r2SCAN run on CdReO4I (C2/m) finished: field gradient Vzz (Cd) = 6.99 ×10²¹ V/m², field gradient's asymmetry (Cd) = 0.24, field gradient Vzz (Re) = -2.44 ×10²¹ V/m², field gradient's asymmetry (Re) = 0.59, quadrupole coupling size (Re) = 115 MHz, highest NQR line (Re) = 32.4 MHz
r2SCAN run on Sc2NiGe2 (P4/mbm) finished: field gradient Vzz (Sc) = -1.87 ×10²¹ V/m², field gradient's asymmetry (Sc) = 0.05, quadrupole coupling size (Sc) = 9.97 MHz, highest NQR line (Sc) = 2.14 MHz, field gradient Vzz (Ni) = -6.24 ×10²¹ V/m², field gradient's asymmetry (Ni) = 0.00
r2SCAN run on Nb8Co2PdSb4 (I-42m) finished: field gradient Vzz (Sb) = 4.26 ×10²¹ V/m², field gradient's asymmetry (Sb) = 0.77, quadrupole coupling size (Sb) = 56.0 MHz, highest NQR line (Sb) = 15.4 MHz
r2SCAN+rVV10 run on C8H24Cl2N2O (C2/c) finished: field gradient Vzz (O) = -13.9 ×10²¹ V/m², field gradient's asymmetry (O) = 0.76, quadrupole coupling size (O) = 8.62 MHz, highest NQR line (O) = 2.37 MHz, field gradient Vzz (N) = 2.02 ×10²¹ V/m², field gradient's asymmetry (N) = 0.14
r2SCAN+rVV10 run on Rb2BaHg2Se4 (C2/m) finished: field gradient Vzz (Rb) = 0.70 ×10²¹ V/m², field gradient's asymmetry (Rb) = 0.89, quadrupole coupling size (Rb) = 2.27 MHz, highest NQR line (Rb) = 1.28 MHz, field gradient Vzz (Ba) = 9.33 ×10²¹ V/m², field gradient's asymmetry (Ba) = 0.10
r2SCAN+rVV10 run on C16H13NO2 (P-1) finished: field gradient Vzz (N) = -8.58 ×10²¹ V/m², field gradient's asymmetry (N) = 0.10, quadrupole coupling size (N) = 4.24 MHz, highest NQR line (N) = 3.29 MHz
r2SCAN run on Tb2Ni2Al (Immm) finished: field gradient Vzz (Ni) = 5.13 ×10²¹ V/m², field gradient's asymmetry (Ni) = 0.10, quadrupole coupling size (Ni) = 20.1 MHz, highest NQR line (Ni) = 10.1 MHz, field gradient Vzz (Al) = 1.88 ×10²¹ V/m², field gradient's asymmetry (Al) = 0.62
r2SCAN run on TiTa3Fe4 (P4/mmm) finished: field gradient Vzz (Ti) = -0.43 ×10²¹ V/m², field gradient's asymmetry (Ti) = 0.00, quadrupole coupling size (Ti) = 2.56 MHz, highest NQR line (Ti) = 0.549 MHz